DFT (LDA) run on AuSCl (space group P-1, triclinic) finished: calculated band gap = 0.37 eV
rev-vdW-DF2 run on La3CuNi (space group Cmcm, orthorhombic) finished: calculated band gap = 0.00 eV
DFT (LDA) run on Na2AgAsS4 (space group I-4, tetragonal) finished: calculated band gap = 1.08 eV
HSE03 run on TaPtAl (space group I4mm, tetragonal) finished: calculated band gap = 0.00 eV
DFT-HSE06 run on In2Si2S3O3 (space group P1, triclinic) finished: calculated band gap = 2.67 eV
DFT-HSE06 run on BaMg2Sb2 (space group I4/mmm, tetragonal) finished: calculated band gap = 0.88 eV
vdW-DF3-opt2 run on La4Ag3Zn (space group P4/mmm) finished: calculated band gap = 0.00 eV
DFT-r2SCAN run on CaPdAl6 (space group P4/mmm, tetragonal), (001) plane strained biaxially by -1.6% finished: calculated band gap = 0.00 eV